Simulation summary

Calculations on AuLa5 (#123) with SevenNet-0 (machine-learned potential) yield a lowest optical-branch frequency at the BZ center (negative for an imaginary mode) of 18.87 cm-1.
Calculations on Si3C2Ge (#31) with PET-MAD-S 1.6 (machine-learned potential) yield a lowest optical-branch frequency at the BZ center (negative for an imaginary mode) of 111.9 cm-1.
With SevenNet-l3i5+D3(BJ) (machine-learned potential), we obtain for tetragonal antiperovskite Li2HOCl a lowest optical-branch frequency at the BZ center (negative for an imaginary mode) of 178.5 cm-1.
With DFT-PBEsol, we obtain for V3Sc2O8 (#12) a lowest optical-branch frequency at the BZ center (negative for an imaginary mode) of 137.8 cm-1.
With DFT-PBEsol, we obtain for Al3AuLa3Si2 (#189) a lowest optical-branch frequency at the BZ center (negative for an imaginary mode) of 54.53 cm-1.
With DFT-PBEsol, we obtain for Co2CuAs2O8 (#2) a lowest optical-branch frequency at the BZ center (negative for an imaginary mode) of 95.74 cm-1.
With DFT-PBEsol, we obtain for Sc3As2Se (Immm) a lowest optical-branch frequency at the BZ center (negative for an imaginary mode) of 106.6 cm-1.
Calculations on MoTi3Si4 (#36) with MACE-MPA-0 (machine-learned potential) yield a lowest optical-branch frequency at the BZ center (negative for an imaginary mode) of 63.40 cm-1.
With PET-OMat-S (machine-learned potential), we obtain for Co3TaTi2 (#74) a lowest optical-branch frequency at the BZ center (negative for an imaginary mode) of -68.32 cm-1.
With DFT-PBEsol, we obtain for BiNb5 (#65) a lowest optical-branch frequency at the BZ center (negative for an imaginary mode) of 71.56 cm-1.
Calculations on AlMnB (#12) with PET-OMat-S (machine-learned potential) yield a lowest optical-branch frequency at the BZ center (negative for an imaginary mode) of 242.1 cm-1.
Calculations on Cu2P (#129) with DFT-PBEsol yield a lowest optical-branch frequency at the BZ center (negative for an imaginary mode) of 48.73 cm-1.
With DFT-PBEsol, we obtain for Rh5Y4Ca (#123) a lowest optical-branch frequency at the BZ center (negative for an imaginary mode) of 41.14 cm-1.
Calculations on HgNaF3 (#161) with DFT-PBEsol yield a lowest optical-branch frequency at the BZ center (negative for an imaginary mode) of 79.37 cm-1.
With DFT-PBEsol, we obtain for GaIn4As4Sb (#119) a lowest optical-branch frequency at the BZ center (negative for an imaginary mode) of 33.36 cm-1.
With SevenNet-l3i5 (machine-learned potential), we obtain for TiZrAs2 (#164) a lowest optical-branch frequency at the BZ center (negative for an imaginary mode) of 83.35 cm-1.
With MACE-MPA-0 (machine-learned potential), we obtain for Ga2Fe3Nb (#164) a lowest optical-branch frequency at the BZ center (negative for an imaginary mode) of 69.93 cm-1.
With DFT-PBEsol, we obtain for GaPd2Ba (#166) a lowest optical-branch frequency at the BZ center (negative for an imaginary mode) of 56.33 cm-1.
Calculations on In3La4 (#148) with DFT-PBEsol yield a lowest optical-branch frequency at the BZ center (negative for an imaginary mode) of -58.77 cm-1.
With SevenNet-0 (machine-learned potential), we obtain for Co5MnTi4 (#123) a lowest optical-branch frequency at the BZ center (negative for an imaginary mode) of 53.06 cm-1.
Calculations on Ir2InGa (P4/mmm) with DFT-PBEsol yield a lowest optical-branch frequency at the BZ center (negative for an imaginary mode) of 66.94 cm-1.
Calculations on RhAg2Cl6 (#148) with rVV10 yield a lowest optical-branch frequency at the BZ center (negative for an imaginary mode) of 35.92 cm-1.
With PET-MAD-S 1.6 (machine-learned potential), we obtain for Sc4CSn2 (#139) a lowest optical-branch frequency at the BZ center (negative for an imaginary mode) of 82.59 cm-1.
With MACE-MPA-0 (machine-learned potential), we obtain for Ni5Fe4Mn (#83) a lowest optical-branch frequency at the BZ center (negative for an imaginary mode) of 159.4 cm-1.
With PET-OMAD-S (machine-learned potential), we obtain for PtCuCaGe2 (#119) a lowest optical-branch frequency at the BZ center (negative for an imaginary mode) of 39.94 cm-1.
Calculations on ZrCu2Rb2S4 (#12) with SevenNet-l3i5 (machine-learned potential) yield a lowest optical-branch frequency at the BZ center (negative for an imaginary mode) of 33.90 cm-1.
Calculations on ScSmGe (#139) with MACE-MPA-0 (machine-learned potential) yield a lowest optical-branch frequency at the BZ center (negative for an imaginary mode) of 69.87 cm-1.
With PET-MAD-S 1.6 (machine-learned potential), we obtain for ZnAgAu2 (#123) a lowest optical-branch frequency at the BZ center (negative for an imaginary mode) of 56.05 cm-1.
With MACE-MPA-0 (machine-learned potential), we obtain for Mg8Ag6Sn (R-3) a lowest optical-branch frequency at the BZ center (negative for an imaginary mode) of 49.23 cm-1.
Calculations on NbK3Se2Te2 (#42) with DFT-PBEsol yield a lowest optical-branch frequency at the BZ center (negative for an imaginary mode) of 46.94 cm-1.
Calculations on Al5Pd4Co (#123) with DFT-PBEsol yield a lowest optical-branch frequency at the BZ center (negative for an imaginary mode) of 68.23 cm-1.
With MACE-MPA-0 (machine-learned potential), we obtain for Mo5WTa4 (#123) a lowest optical-branch frequency at the BZ center (negative for an imaginary mode) of 46.05 cm-1.